First-principles data

Within GGA-PBEsol, a (100)-oriented PtPd surface in C2/m (film 18.2 angstroms in thickness) is found to have a DOS near EF (about ±0.2 eV) of 2.095 states/eV per atom.
Within PBE+D3(BJ), an ultrathin sheet of hafnium(IV) telluride in P-3m1 (number of layers: 3) is found to have a DOS near EF (about ±0.2 eV) of 0.275 states/eV per atom.
a (001)-oriented LaNiBN surface in P4/nmm (film 14.9 angstroms in thickness) was studied in GGA-PBE, where its DOS near EF (about ±0.2 eV) equals 0.549 states/eV per atom.
A (110)-oriented film of AlRu (thickness: approx. 8 Å) was studied in DFT-LDA, where its DOS near EF (about ±0.2 eV) equals 0.872 states/eV per atom.
Within r²SCAN, RhPtAl2 in P4/mmm is found to have a DOS near EF (about ±0.2 eV) of 0.394 states/eV per atom and an average band velocity magnitude at EF of 6.293 10⁵ m/s.
Within GGA-PBEsol, a (010)-oriented Ti4CN3 surface in C2/m (film 4.5 angstroms in thickness) is found to have a DOS near EF (about ±0.2 eV) of 0.419 states/eV per atom.
Within GGA-PBE, a (001)-oriented C49 titanium disilicide surface (film 7.1 angstroms in thickness) is found to have a DOS near EF (about ±0.2 eV) of 0.451 states/eV per atom.
Within GGA-PBE, Nb2AsP in Imm2 (remark: doubtful) is found to have a DOS near EF (about ±0.2 eV) of 0.176 states/eV per atom and an average band velocity magnitude at EF of 3.084 10⁵ m/s.